| formula | symmetry | system | theory | remark | result |
|---|---|---|---|---|---|
| BC2Sc2 | I4/mmm | (110) surface plane, 9.4 Å film | DFT-LDA | - | DOS near EF (about ±0.2 eV) 0.328 states/eV per atom |
| CaCo2P2 | I4/mmm | (100) surface plane, 7.7 Å film | revPBE | - | DOS near EF (about ±0.2 eV) 0.548 states/eV per atom; maximum spin magnetic moment on a single atom 0.000 Bohr magnetons |
| orthorhombic platinum silicide | Pnma | (010) surface plane, 9.0 Å film | DFT (PBEsol) | - | DOS near EF (about ±0.2 eV) 0.336 states/eV per atom |
| HfTaN2 | P-6m2 | - | DFT (r2SCAN) | - | DOS near EF (about ±0.2 eV) 0.321 states/eV per atom; average Fermi velocity 4.969 10⁵ m/s |
| ε-tantalum mononitride | P-62m | - | PW91 | - | DOS near EF (about ±0.2 eV) 0.099 states/eV per atom |
| Al (aluminum) | - | (111) surface plane, 9.3 Å film | DFT-LDA | - | DOS near EF (about ±0.2 eV) 0.481 states/eV per atom |
| AuIn2 | Fm-3m | - | DFT (PBEsol) | - | DOS near EF (about ±0.2 eV) 0.339 states/eV per atom; average Fermi velocity 11.71 10⁵ m/s |
| Ir5Ru | C2/m | (010) surface plane, 12.1 Å film | DFT-LDA | - | DOS near EF (about ±0.2 eV) 1.146 states/eV per atom |
| L10 FeNi | P4/mmm | (110) surface plane, 10.5 Å film | DFT (PBEsol) | - | DOS near EF (about ±0.2 eV) 0.912 states/eV per atom; spin polarisation of the electronic states near the Fermi level -51.06 %; maximum spin magnetic moment on a single atom 2.901 Bohr magnetons |
| MoReS4 | Cm | 2D sheet, 1 layer | vdW-DF-cx | - | DOS near EF (about ±0.2 eV) 0.496 states/eV per atom |
| Fe3Ni2 | R-3m | (0001) surface plane, 12.1 Å film | DFT (r2SCAN) | - | DOS near EF (about ±0.2 eV) 1.029 states/eV per atom; spin polarisation of the electronic states near the Fermi level -69.47 %; maximum spin magnetic moment on a single atom 3.207 Bohr magnetons |
| NbO4Ti | Cmmm | (010) surface plane, 10.1 Å film | PBE+U | - | DOS near EF (about ±0.2 eV) 0.495 states/eV per atom |
| GaAlPSb | R3m | - | DFT (PBE) | - | DOS near EF (about ±0.2 eV) 0.055 states/eV per atom |
| dhcp palladium | - | (10-10) surface plane, 9.5 Å film | rSCAN | doubtful | DOS near EF (about ±0.2 eV) 2.009 states/eV per atom |
| TaC (tantalum monocarbide) | P63/mmc | (11-20) surface plane, 5.6 Å film | DFT (PBEsol) | - | DOS near EF (about ±0.2 eV) 0.417 states/eV per atom |
| CoPd | Pmmm | (110) surface plane, 6.4 Å film | optB88-vdW | - | DOS near EF (about ±0.2 eV) 1.118 states/eV per atom; spin polarisation of the electronic states near the Fermi level -64.95 %; maximum spin magnetic moment on a single atom 1.890 Bohr magnetons |
| CN4Zr5 | C2/m | (100) surface plane, 9.3 Å film | DFT (r2SCAN) | - | DOS near EF (about ±0.2 eV) 0.293 states/eV per atom |
| HfN4Ti3 | C2/m | (010) surface plane, 6.1 Å film | DFT (PBE) | - | DOS near EF (about ±0.2 eV) 0.511 states/eV per atom |
| PdNiSi2 | P4mm | - | DFT (PBE) | - | DOS near EF (about ±0.2 eV) 0.286 states/eV per atom; average Fermi velocity 6.403 10⁵ m/s |
| TaMnGe4 | C2/m | (100) surface, 16.3 Å film | DFT (PBE) | - | DOS near EF (about ±0.2 eV) 0.490 states/eV per atom; spin polarisation of the electronic states near the Fermi level 1.34 %; maximum spin magnetic moment on a single atom 1.637 Bohr magnetons |
| ZrTe2 (zirconium ditelluride) | P-3m1 | 2D sheet, 4 layers | WC | - | DOS near EF (about ±0.2 eV) 0.334 states/eV per atom |
| monoclinic C5Nb6 | - | (110) surface plane, 13.5 Å film | BLYP | - | DOS near EF (about ±0.2 eV) 0.435 states/eV per atom |
| IrTe2 | P-3m1 | (10-10) surface, 10.2 Å film | optB88-vdW | - | DOS near EF (about ±0.2 eV) 0.583 states/eV per atom |
| Co2Ru | P-3m1 | (0001) surface plane, 18.7 Å film | DFT (PBE) | - | DOS near EF (about ±0.2 eV) 1.518 states/eV per atom; spin polarisation of the electronic states near the Fermi level -20.61 %; maximum spin magnetic moment on a single atom 1.618 Bohr magnetons |